Calculated properties

- InGaF6 [R-3]: r²SCAN+D3(BJ)-ATM hole conductivity effective mass (directional harmonic mean) 3.090 m0
- (101) BaIr2B2 surface [I4/mmm, #139], film thickness 3.7 Å: r2SCAN density of states within about 0.2 eV of the Fermi energy 0.474 states/eV per atom
- Pt3Ge2Si2 [C2/m, #12]: PET-OMAD-S (machine-learned potential) E_f -0.51 eV atom⁻¹
- HfTaS2Se2 [C2/m, #12], atomically thin sheet, 1-layer: MS0 (remark: doubtful) work function 5.07 eV
- Ti2C [P-62m, #189]: HSE06 density of states within about 0.4 eV of the Fermi energy 0.407 states/eV per atom
- B20 FeSi, Sn atom occupying a Fe lattice site, 1 of 16 replaced: BLYP (remark: doubtful: it includes the strain energy of another functional's geometry) substitution energy E_sub 3.90 eV
- (100) Ti5PtZn2 surface [I4/mmm, #139], film thickness 5.7 Å: r2SCAN work function 4.08 eV
- La12Y3Sc [P4/mmm, #123], neutral antisite Sc on the Y sublattice (site 1 of 2), 32-atom supercell, elemental reference states: PBEsol defect formation energy 0.09 eV
- Hf3Ti2W3C4 [P3m1, #156]: PBEsol density of states within about 0.4 eV of the Fermi energy 0.776 states/eV per atom
- Zr3Co2Au [P4/mmm, #123]: LDA maximum site-projected spin moment 0.000 μB
- Bi3TaO7 [C2221, #20], W atom occupying a Ta lattice site, 1 of 4 replaced: HSE06 (remark: doubtful: it includes the strain energy of another functional's geometry) substitution energy E_sub 3.58 eV
- (100) Ni3Ge surface [I4/mmm, #139], film thickness 7.2 Å: r2SCAN surface energy σ 2.04 J/m²